Computed values

BaCu2PbTe4 (Imma) by r²SCAN+SOC (remark: doubtful: it includes the strain energy of another functional's geometry) -> formation energy -0.61 eV/atom
Pd2Y3Zn (P-3m1) by PET-MAD-S 1.6 (machine-learned potential) -> formation energy -0.74 eV/atom
InO3V (R3c) by TPSS (remark: doubtful: it includes the strain energy of another functional's geometry) -> formation energy -1.91 eV/atom
AgInTi (C2/m) by r²SCAN -> formation energy -0.12 eV/atom